Simulation summary

Co2Au10InSn3 in Cm
functional: DFT-PBEsol
net magnetic moment: 0.15 μB per atom